Within r2SCAN+D3(BJ), Hf₃Ge₃N₈ (#166) is found to have a hole effective mass (harmonic mean over directions) of 0.711 m0, a maximum phonon frequency at Γ (simulation cell) of 872.1 cm^-1 and a mixing energy relative to Ge₃N₄ and Hf₃N₄ in the Fd3̄m structure of 197.0 meV atom⁻¹.
Within OFR2, PtCu₃Ag₂ (#164) is found to have an electronic density of states near the Fermi level (within about 0.2 eV) of 0.331 states/eV per atom.
Within PBEsol, RaCaPd₂O₆ (#156) (remark: doubtful: the cell is unstable against strain in DFT) is found to have an elastic constant C11 of 99.09 GPa, an elastic constant C12 of 27.95 GPa, an elastic constant C13 of 20.49 GPa, an elastic constant C33 of 206.4 GPa and an elastic constant C44 of -29.32 GPa.
Within PBEsol, RaSrMgMoO₆ (#216) is found to have a me* of 1.01 m0.